When a vacant arsenic site near the boundary between the Al2O3 overlayer and gallium-terminated GaAs(001) (interface 1, upper (001) surface of GaAs, cation-terminated, adjoining Al2O3: site 1.7 Å within GaAs, bonded to 4 Ga) is calculated with TASK (remark: one site in one model; shallow levels aren't counted; the defect moves or rebonds away from this site; includes a wider rearrangement of the stack; a lower state of another sort isn't counted), the equilibrium charge state with E_F = E_VBM of GaAs is 1 e and the thermodynamically stable charge state at E_F = E_CBM in GaAs is -3 e.